First-principles data

Sr2Zn3O5 (space group Immm), (010) surface, 6.3 Å film
functional: HSE06
average nearest-neighbor distance: 2.066 angstrom
height difference between the highest and lowest nuclei in the film: 4.485 angstrom
min. internuclear distance: 1.870 angstrom

tetragonal Ag1 Mo1 Pt2(110) slab (space group P4/mmm, #123), 5.9 Å film
functional: r²SCAN
average nearest-neighbor distance: 2.700 angstrom
height difference between the highest and lowest nuclei in the film: 4.101 angstrom
min. internuclear distance: 2.628 angstrom

SrCuAs, (11-20) film, about 8 Å thick (on the ordered crystal's own axes), with P for the outermost As
functional: PBEsol
average nearest-neighbor distance: 2.489 angstrom
thickness excluding van der Waals radii: 6.245 angstrom
nearest-neighbor distance between a substituted site and the rest of the film: 2.194 angstrom

tetragonal Hf1 Si2 Ti2(100) slab (space group P4/mbm, #127), 3.4 Å film
functional: r²SCAN
average nearest-neighbor distance: 2.560 angstrom
height difference between the highest and lowest nuclei in the film: 1.938 angstrom
min. internuclear distance: 2.401 angstrom

trigonal ordered Rb<sub>0.5</sub>K<sub>2.5</sub>P(11-20) slab (space group P3m1, #156), 14.1 Å film
functional: HSE06
average nearest-neighbor distance: 3.290 angstrom
height difference between the highest and lowest nuclei in the film: 14.22 angstrom
min. internuclear distance: 3.140 angstrom

CaHfIr (space group P4/nmm), (100) surface, 9.0 Å film
functional: r²SCAN
average nearest-neighbor distance: 2.701 angstrom
height difference between the highest and lowest nuclei in the film: 6.771 angstrom
min. internuclear distance: 2.490 angstrom

SrPt2SnAs (space group P21/m), (010) surface, 8.9 Å film
functional: r²SCAN
average nearest-neighbor distance: 2.660 angstrom
height difference between the highest and lowest nuclei in the film: 7.255 angstrom
min. internuclear distance: 2.460 angstrom

VP4 (space group C2/m), (001) surface, 14.6 Å film
functional: r²SCAN
average nearest-neighbor distance: 2.202 angstrom
height difference between the highest and lowest nuclei in the film: 13.15 angstrom
min. internuclear distance: 2.075 angstrom

ordered HfSTe<sub>0.75</sub>Se<sub>0.25</sub>, freestanding sheet
functional: r²SCAN
average nearest-neighbor distance: 2.629 angstrom
thickness excluding van der Waals radii: 3.679 angstrom
lattice parameter a: 7.591 angstrom
lattice constant b: 13.07 angstrom
average distance d<sub>avg</sub> from Te to the 3 nearest atoms: 2.899 angstrom
average distance d<sub>avg</sub> from Se to the 3 nearest atoms: 2.683 angstrom

trigonal In2 Mg1 Rh3(10-10) slab (space group P-3m1, #164), 11.6 Å film
functional: r²SCAN
average nearest-neighbor distance: 2.684 angstrom
height difference between the highest and lowest nuclei in the film: 10.37 angstrom
min. internuclear distance: 2.601 angstrom

orthorhombic Ni1 Ti1(001) slab (space group Pnma, #62), 10.1 Å film
functional: r²SCAN
average nearest-neighbor distance: 2.437 angstrom
height difference between the highest and lowest nuclei in the film: 8.519 angstrom
min. internuclear distance: 2.324 angstrom

tetragonal In1 Pr2 Pt2(100) slab (space group P4/mbm, #127), 3.9 Å film
functional: PBEsol
average nearest-neighbor distance: 2.647 angstrom
height difference between the highest and lowest nuclei in the film: 3.195 angstrom
min. internuclear distance: 2.560 angstrom